DFT results

single Co adatom on the Ru(0001) surface alloy with 25 at.% Ni in the outermost layer
functional: r2SCAN+rVV10
remark: the added element's arrangement is assumed
shortest distance to an Ru atom at the most stable adsorption site: 2.40 Å
zad − z_top(clean) at the lowest-energy site: 1.75 Å
Bader charge at the most stable site: 0.19 e
absolute value of the Hirshfeld-projected spin moment on the adatom, most stable site: 2.21 Bohr magnetons

one Rh adatom on Rh(111) with substitutional Ru at x = 0.25 in the first atomic layer
functional: PBEsol
remark: the added element's arrangement is assumed
shortest distance to an Ru atom at the most stable adsorption site: 2.33 Å
zad − z_top(clean) at the lowest-energy site: 1.79 Å
Bader charge at the most stable site: -0.03 e
absolute value of the Hirshfeld-projected spin moment on the adatom, most stable site: 0.00 Bohr magnetons

single Cu adatom on a 2-ML pseudomorphic Ru film on Cu(111)
functional: PBEsol
remark: probably depends on the cell's size; the added element's arrangement is assumed
shortest distance to an Ru atom at the transition state of the lowest-barrier hop: 2.43 Å
transition-state height above the clean surface's topmost atom, for the lowest-barrier hop: 1.99 Å
Bader charge at the transition state for the most favourable hop: 0.09 e
absolute Hirshfeld spin moment of the adatom at the saddle point of the easiest hop: 0.00 Bohr magnetons

a single W adatom on bare RuAl(110)
functional: rev-vdW-DF2
shortest distance to an Ru atom at the transition state of the lowest-barrier hop: 2.24 Å
transition-state height above the clean surface's topmost atom, for the lowest-barrier hop: 1.67 Å
Bader charge at the transition state for the most favourable hop: -0.28 e
absolute Hirshfeld spin moment of the adatom at the saddle point of the easiest hop: 0.00 Bohr magnetons